1. C_3≡C• dangling bond near the interface of SiO2 on diamond(111), 0.9 Å into the diamond from interface 2: HISS (remark: one site in one model; the same calculation in HSE06 failed its lab check on Si and SiC) transition level above valence band of diamond (+1/0) 0.09 eV, transition level above valence band of diamond (0/-1) 3.73 eV